Simulation summary

| crystal | symmetry | system | method | remark | result |
|---|---|---|---|---|---|
| PbNbO3 | No. 221 | - | DFT (LDA) | - | density of states within about 0.2 eV of the Fermi energy 0.406 states/eV per atom |
| Ca2CuFeO4 | No. 123 | - | DFT-HSE06 | - | computed energy gap 0.0 eV |
| ordered Sc0.75Al0.25N | No. 12 | -2.4% isotropic strain within the (001) plane | PET-OMat-S (machine-learned potential) | without LO-TO splitting | highest phonon wavenumber at q = 0 (without LO–TO splitting) 687 1/cm |
| BaMn6CoO12 | No. 148 | - | DFT-r2SCAN | - | maximum local spin moment 3.840 μ_B |